Calculated properties

Crystal, Symmetry, System, Theory, Remark, Result
tetragonal ordered Ti0.5Hf0.5Ir, "P4/mmm, #123", -, MS1, -, volume 15.7 Å³/atom
tetragonal Au2AgZn, "P4/mmm, #123", at 6 GPa, r2SCAN meta-GGA, -, lowest optical phonon at the zone centre (negative if imaginary) 69.80 cm⁻¹
tetragonal Ca4GeS5, "I4, #79", -, PET-MAD-S 1.6 (machine-learned potential), -, bulk modulus 52 GPa
monoclinic Cd6SeSTe4, "C2, #5", -, DFT (PBEsol), doubtful: it relaxed to a cell whose proportions differ from the given one's by over 8%, density of states within about 0.4 eV of the Fermi level 0.070 states/eV per atom
tetragonal TiGe3, "I4/mmm, #139", -, PET-OMAD-S (machine-learned potential), doubtful: the cell is unstable against strain in DFT, elastic constant C11 145.8 GPa; elastic constant C12 119.0 GPa; elastic constant C13 51.40 GPa; elastic constant C33 133.7 GPa; elastic constant C44 -3.44 GPa
tetragonal Nb2Ni, "I4/mcm, #140", +2.4% biaxial strain in the (100) plane, DFT (PBEsol), -, volume 15.6 Å³/atom
tetragonal TaTiGe, "I4/mmm, #139", -, DFT (PBEsol), without LO-TO splitting, highest zone-center phonon 388 cm-1
tetragonal Ti2ZrZn3, "P4/mmm, #123", on the lattice of Ti2NbZn3, DFT (PBEsol), -, resistivity from phonons at 300 K (along c) 35.20 μΩ cm; electron-phonon coupling constant λ 0.420; electrons' mean free path at 300 K 5.224 nm
La2AlPb, Amm2, -, DFT (PBEsol), -, transverse speed of sound in a polycrystal 1.890 km/s; elastic Debye temperature 201.2 K
rhombohedral LiNbSe3, "R3c, #161", -, HISS+SOC, -, volume 22.1 Å³/atom
trigonal CsKPdC2, "P3m1, #156", -, vdW-DF-C09, -, hole mass (harmonic mean over directions) 0.634 m_e; shear modulus (Hill average) 13.88 GPa; Young's modulus (Hill average) 37.39 GPa; elastic constant C11 39.23 GPa; elastic constant C12 25.58 GPa
monoclinic AgNb3O8, "C2/c, #15", -, r2SCAN+D3(BJ)-ATM, -, mean electronic relative permittivity 5.797; long-wavelength refractive index (mean over directions) 2.408